When CeTi2Sn2Sb [P4mm, No. 99] is calculated with r²SCAN, the density of states N(E) averaged over approximately EF ± 0.2 eV is 1.300 states/eV per atom, the near-EF spin polarization is 67.21 % and the highest spin magnetic moment among all atomic sites is 1.016 μB.

We ran LDA on TiSi [Cmmm, No. 65] (uniaxial strain ∥ [001]: -2.4%, transverse dimensions constant) and found that its density of states N(E) averaged over approximately EF ± 0.2 eV is 0.548 states/eV per atom and its longitudinal stress in uniaxial tension (+) or compression (−) is -7.114 GPa.